Boltzmann transport with scattering in proportion to the density of states (r²SCAN's bands fitted to HSE06's, with spin-orbit coupling) run on NaGeTe2 (P2/c), temperature: 600, bands: hse06, doping: 21 finished: thermopower at 600 K for electron doping of 10²¹ cm⁻³ in the DOS scattering model = -3 μV/K, S (p-type, 10²¹ cm⁻³, 600 K, 1/τ ∝ DOS) = -17 μV/K
r²SCAN run on WHfC₂(101̄4) slab (#166) finished: surface energy per unit area = 1.55 J m-2
Boltzmann transport at a constant relaxation time (r²SCAN's bands fitted to HSE06's, with spin-orbit coupling) run on Sn3Ge (Pmn21), temperature: 300, bands: hse06, doping: 18 finished: p-type Seebeck coefficient S at 10¹⁸ cm⁻³ and 300 K (CRTA) = -24 μV/K, inertial effective mass at 300 K for hole doping of 10¹⁸ cm⁻³ = 0.15 m0, Nv*K* at 300 K and a hole density of 10¹⁸/cm³ = 2.0, power factor S²σ at optimal hole doping at 300 K for a relaxation time of 10 fs = 3.2 μW/(cm K²), maximum p-type power factor along the best axis at 300 K (τ = 10 fs) = 4.8 μW/(cm K²), p-type power factor anisotropy at 300 K (best-axis peak over worst-axis value at the same doping) = 2.3
r²SCAN+rVV10 run on Sc₃Se₄ (#65) finished: transparency bandwidth above the lowest plasmon energy = 0.08 eV, width of the hyperbolic energy window = 0.04 eV, C*ab = 9, color coordinate L* = 59, red–green coordinate a* = -4, CIE b* = -8
r²SCAN run on ScCaAsF₂ (#186) finished: cell volume per atom = 17.0 Å^3/atom
r²SCAN run on Ru₃ScB₂ (#191) finished: cell volume per atom = 12.6 Å^3/atom
r²SCAN run on Pt₅SbSe₃(001) slab (#7) finished: surface energy per unit area = 0.69 J m-2
r²SCAN run on ordered CdSe₀.₅S₀.₅(112̄0) slab (#160) finished: surface energy per unit area = 0.39 J m-2
r²SCAN run on WGa₂N₄ (#148) finished: formation energy from the elements = -0.48 eV per atom
r²SCANh run on Ti₃Bi₂La₂O₁₂ (#41) finished: formation energy from the elements = -3.02 eV per atom
r²SCAN, from the optical spectrum run on InNi₄Dy (#216) finished: Drude plasma frequency = 3.26 eV
r²SCAN0 run on Lu4Be3O9 (Pnn2) finished: theoretical band gap = 6.99 eV
r²SCAN run on MgZnCl4 (P21/c), (010) surface finished: surface energy per unit area = 0.09 J m-2
r²SCAN+rVV10 run on GaSn2Si2 (I-4) finished: formation energy from the elements = 0.19 eV per atom
r²SCAN+U run on Mn₃Ba₄O₁₀ (#64) finished: cell volume per atom = 14.1 Å^3/atom
BSE on r²SCAN run on BaY₃O₂F₉ (#187) finished: oxygen K-edge XANES linear dichroic signal = 18.09 Mb, energy of the first O K-edge peak below the conduction band minimum (BSE) = 5.8 eV